DFT results

With r2SCAN + spin-orbit coupling, we obtain for SnS₂ (R3̄m) a thermoelectric power of the undoped crystal at 900 K with density-of-states scattering of -872 μV/K.

Calculations on Ga₂InSb₃ (Cc) with r2SCAN + spin-orbit coupling (remark: The undoped crystal's own electrons and holes change the coefficient by 10 μV/K or more up to 10¹⁸ per cm³ at 300 K, up to 10¹⁹ at 600 K and up to 10¹⁹ at 900 K, and the second set's often at heavier doping and lower temperature too. Those values, of which some even have their sign reversed, hang on the gap, and on giving electrons and holes the same relaxation time. r2SCAN usually makes a gap too narrow. HSE06 gives these bands a gap of 0.40 eV) yield a thermoelectric power of the undoped crystal at 300 K with density-of-states scattering of -142 μV/K, a thermoelectric power of the undoped crystal at 600 K with density-of-states scattering of -70 μV/K and a thermoelectric power of the undoped crystal at 900 K with density-of-states scattering of -61 μV/K.

With r2SCAN + spin-orbit coupling, we obtain for CaIn2P2 (P63/mmc) (remark: The undoped crystal's own electrons and holes change the coefficient by 10 μV/K or more up to 10¹⁸ per cm³ at 900 K, and the second set's often at heavier doping and lower temperature too. Those values hang on the gap, and on giving electrons and holes the same relaxation time. r2SCAN usually makes a gap too narrow. HSE06 gives these bands a gap of 1.12 eV) a thermoelectric power of the undoped crystal at 600 K with density-of-states scattering of 396 μV/K and a thermoelectric power of the undoped crystal at 900 K with density-of-states scattering of 324 μV/K.

With r2SCAN + spin-orbit coupling, we obtain for Ca₃As₂P (P6̄2m) (remark: The undoped crystal's own electrons and holes change the coefficient by 10 μV/K or more up to 10¹⁹ per cm³ at 300 K, up to 10²⁰ at 600 K and up to 10²⁰ at 900 K, and the second set's often at heavier doping and lower temperature too. Those values, of which some even have their sign reversed, hang on the gap, and on giving electrons and holes the same relaxation time. r2SCAN usually makes a gap too narrow. HSE06 gives these bands a gap of 0.37 eV) a thermoelectric power of the undoped crystal at 300 K with density-of-states scattering of -76 μV/K, a thermoelectric power of the undoped crystal at 600 K with density-of-states scattering of -73 μV/K and a thermoelectric power of the undoped crystal at 900 K with density-of-states scattering of -86 μV/K.

With r2SCAN + spin-orbit coupling, we obtain for BaSb (P6̄2m) (remark: The undoped crystal's own electrons and holes change the coefficient by 10 μV/K or more up to 10¹⁹ per cm³ at 600 K and up to 10²⁰ at 900 K, and the second set's often at heavier doping and lower temperature too. Those values, of which some even have their sign reversed, hang on the gap, and on giving electrons and holes the same relaxation time. r2SCAN usually makes a gap too narrow. HSE06 gives these bands a gap of 0.51 eV) a thermoelectric power of the undoped crystal at 300 K with density-of-states scattering of -311 μV/K, a thermoelectric power of the undoped crystal at 600 K with density-of-states scattering of -189 μV/K and a thermoelectric power of the undoped crystal at 900 K with density-of-states scattering of -164 μV/K.

With HSE06 + spin-orbit coupling, we obtain for SnBi₄S₇ (P3̄m1) a thermoelectric power of the undoped crystal at 300 K with density-of-states scattering of -820 μV/K, a thermoelectric power of the undoped crystal at 600 K with density-of-states scattering of -396 μV/K and a thermoelectric power of the undoped crystal at 900 K with density-of-states scattering of -254 μV/K.

With HSE06 + spin-orbit coupling, we obtain for Sr5Bi2Te2S6 (P-3m1) a thermoelectric power of the undoped crystal at 300 K with density-of-states scattering of -887 μV/K, a thermoelectric power of the undoped crystal at 600 K with density-of-states scattering of -499 μV/K and a thermoelectric power of the undoped crystal at 900 K with density-of-states scattering of -345 μV/K.

Calculations on K₂GeAs₂ (Ibam) with r2SCAN + spin-orbit coupling (remark: The undoped crystal's own electrons and holes change the coefficient by 10 μV/K or more up to 10¹⁸ per cm³ at 900 K, and the second set's often at heavier doping and lower temperature too. Those values hang on the gap, and on giving electrons and holes the same relaxation time. r2SCAN usually makes a gap too narrow. HSE06 gives these bands a gap of 1.58 eV) yield a thermoelectric power of the undoped crystal at 600 K with density-of-states scattering of 68 μV/K and a thermoelectric power of the undoped crystal at 900 K with density-of-states scattering of 0 μV/K.

With r2SCAN + spin-orbit coupling, we obtain for MgBeSi2As4 (I-4) a thermoelectric power of the undoped crystal at 900 K with density-of-states scattering of -493 μV/K.

Calculations on ScBaS₂F (P4/mmm) with r2SCAN + spin-orbit coupling yield a thermoelectric power of the undoped crystal at 900 K with density-of-states scattering of -455 μV/K.

With r2SCAN + spin-orbit coupling, we obtain for InAg₂BSe₄ (I4̄) (remark: The undoped crystal's own electrons and holes change the coefficient by 10 μV/K or more up to 10¹⁸ per cm³ at 900 K, and the second set's often at heavier doping and lower temperature too. Those values hang on the gap, and on giving electrons and holes the same relaxation time. r2SCAN usually makes a gap too narrow. HSE06 gives these bands a gap of 1.51 eV) a thermoelectric power of the undoped crystal at 600 K with density-of-states scattering of -728 μV/K and a thermoelectric power of the undoped crystal at 900 K with density-of-states scattering of -460 μV/K.

Calculations on BeZnSi2As4 (I-4) with HSE06 + spin-orbit coupling yield a thermoelectric power of the undoped crystal at 900 K with density-of-states scattering of 47 μV/K.